DFT results

* AgAuBa₄ in P4/mmm: r2SCAN avg. Bader charge (Ba) 0.97 e, avg. Bader charge (Ag) -1.77 e, avg. Bader charge (Au) -2.11 e
* La4InGe in P21/m: r2SCAN avg. Bader charge (La) 0.92 e, avg. Bader charge (In) -1.78 e, avg. Bader charge (Ge) -1.90 e
* Cs₂S₃U in C2/m: r2SCAN+rVV10 avg. Bader charge (Cs) 0.78 e, avg. Bader charge (U) 2.14 e, avg. Bader charge (S) -1.24 e
* ordered Ta₀.₅Nb₀.₅Ni₇ in P4/mmm: r2SCAN avg. Bader charge (Ta) 1.36 e, avg. Bader charge (Nb) 1.29 e, avg. Bader charge (Ni) -0.19 e